## IrSn₂(110) surface [Fm3̄m], top layer half a plane of IrSn₂, then IrSn₂
r2SCAN results
tensile surface stress averaged over directions: 1.5 N/m

## alpha-quartz silicon(IV) oxide, (As_{Si}–P_{Si}) defect complex
PBE0 results
remark: the host may rearrange around As_Si–P_Si(0); the host may rearrange around As_Si–P_Si(-2)
transition level above valence band (0/-2): 7.23 eV

## Cu₃NiO(PO₄)₂ [P2₁/c], Cu_Ni–Ni_Cu double antisite, charge: 0
r²SCAN+U results
energy to exchange two nearby atoms: 0.55 eV

## ZrP2S7 [Fddd], (100) surface, ending in S over S and S
r²SCAN+rVV10 results
surface energy: 0.3 J/m2

## Mg₂Rh₃Te(0001) surface [P3̄m1], top layer Mg, then Rh
r2SCAN results
work function: 3.5 eV

## chalcopyrite magnesium germanium diphosphide(101) surface, top layer half a plane of P, then Mg
r2SCAN results
filled surface states above valence top: 0.24 eV
empty surface states below conduction bottom: 0.59 eV
tensile surface stress averaged over directions: 2.5 N/m

## Er2Fe2Si2C [C2/m], (100) surface, ending in half a plane of Er over C
r2SCAN results
work function: 3.1 eV

## Ge₀.₇₅Ir₀.₂₅O₂ [P4₂/mnm], randomly mixed alloy
r2SCAN results
remark: Its Ir was calculated without spin, though such an ion may have a moment. In our three tests the state with spin was the lower, so these values may be a wrong state's
formation energy: -1.6 eV/atom

## ScRhTe(100) surface [F4̄3m], top layer half a plane of Rh, then ScTe
r2SCAN results
outer atoms move out from slab middle (Rh): -0.44 Å

## BaSnF6 [R-3], interstitial F
r²SCAN with HSE06 band edges results
unpaired electrons (charge +1): 0.00
unpaired electrons (charge 0): 1
unpaired electrons (charge -1): 0.00

## Zr₆CN(101̄0) surface [P3̄1c], top layer Zr₄C, then Zr₄N₂
r2SCAN results
work function: 3.2 eV

## LiTlHPO₃ [C2], Va_{H} defect, in equilibrium with the phases into which the crystal would decompose
r²SCAN+rVV10 with HSE06 band edges results
formation energy with Fermi level at valence band top (charge +1): -1.47 eV
formation energy with Fermi level at valence band top (charge 0): 1.65 eV
formation energy with Fermi level at valence band top (charge -1): 4.55 eV
formation energy with Fermi level at valence band top (charge -2): 9.36 eV
formation energy with Fermi level at valence band top (charge -3): 14.29 eV

## wolframite-type magnesium molybdate(001) surface [P2/c], top layer O, then O, from the bulk band edges
HSE06 results
electron affinity: 5.1 eV

## YInO3 [P63cm], N on O's site, site 4b at 1/3 2/3 0.24, in the growth that favours it most
r²SCAN with HSE06 band edges results
formation energy with Fermi level at valence band top (charge +3): -0.43 eV
formation energy with Fermi level at valence band top (charge +2): 0.50 eV
formation energy with Fermi level at valence band top (charge 0): 2.63 eV
formation energy with Fermi level at valence band top (charge -1): 4.59 eV

## titanite-type CaAlTaO₅, Tb_{Ca} defect, in the growth that favours it most
r²SCAN with HSE06 band edges results
remark: further charges may be stable
formation energy with Fermi level in mid gap: -1.04 eV

## wurtzite aluminium nitride, (Si_{Al}–Va_{N}) defect complex
HSE06 results
remark: Si_Al–v_N(-4) may not be converged; shallow levels aren't counted
lowest stable charge: -4 e